Simulation summary

Task: estimate the TASK result for an N vacancy near the interface of SiO2 on Si3N4 (model 2) (a-Si3N4 side, 4.9 Å from interface 2, site with 3 Si nearest neighbors) (remark: one site in one model; a metastable level in HSE06; the glass itself may hold the carrier; not converged with the cell's size; the same calculation in HSE06 missed its lab check).
Answer: trap energy E_T − E_V for the -1/-2 transition, with respect to the a-Si3N4 valence band 3.93 eV